DFT results

## zinc silicon nitride (space group R3m), -4.5% (0001) biaxial strain, out-of-plane dimension fixed
revPBE+D3(BJ) results
strain energy Es: 64.71 meV atom⁻¹
mean in-plane stress (negative in compression): -24.34 GPa

## α-N2SZr2, +2% isotropic strain within the (0001) plane
PET-MAD-S 1.6 (machine-learned potential) results
strain energy Es: 12.31 meV atom⁻¹
mean in-plane stress (negative in compression): 6.546 GPa

## cristobalite-type BAsO4 (space group I-4), +1.5% biaxial strain in the (001) plane, other dimensions held
GGA-PBEsol results
strain energy Es: 1.357 meV atom⁻¹
mean in-plane stress (negative in compression): 1.473 GPa

## tetragonal barium peroxide, shear strain of +1.5% between the [110] and [001] directions
GGA-PBEsol results
strain energy Es: 0.329 meV atom⁻¹
τ: 0.439 GPa

## GaBNP (space group P3m1), +3.6% biaxial strain in the (0001) plane
AM05 results
strain energy Es: 35.83 meV atom⁻¹
mean in-plane stress (negative in compression): 12.79 GPa

## AlB2N2P (space group I-4m2), +2.4% biaxial strain in the (001) plane, other dimensions held
PET-MAD-S 1.6 (machine-learned potential) results
strain energy Es: 14.88 meV atom⁻¹
mean in-plane stress (negative in compression): 10.12 GPa

## zinc-blende indium phosphide (space group F-43m), uniaxial [001] strain of -2.25%
Vashishta (force field) results
strain energy Es: 2.385 meV atom⁻¹
uniaxial stress σ (positive in tension): -1.307 GPa

## lithium nitrate (space group R-3c), +1.6% isotropic strain within the (0001) plane
GGA-PBEsol results
strain energy Es: 1.206 meV atom⁻¹
mean in-plane stress (negative in compression): 1.859 GPa

## Ga (space group Cmce), +1% uniaxial strain along [100], other dimensions held
GGA-PBEsol results
remark: doubtful: the k-mesh, or the interpolation on it, may be too coarse
strain energy Es: 0.382 meV atom⁻¹
uniaxial stress σ (positive in tension): 0.797 GPa

## TiSiC2 (space group P-4m2), -3% biaxial strain in the (110) plane
MACE-MPA-0 (machine-learned potential) results
strain energy Es: 11.75 meV atom⁻¹
mean in-plane stress (negative in compression): -5.654 GPa

## In (space group I4/mmm), +1.5% shear strain between [001] and [100]
PET-MAD-S 1.6 (machine-learned potential) results
strain energy Es: 0.051 meV atom⁻¹
τ: 0.048 GPa

## STeZn2 (space group P-4m2), +3% isotropic strain within the (001) plane
LAK results
strain energy Es: 13.39 meV atom⁻¹
mean in-plane stress (negative in compression): 2.589 GPa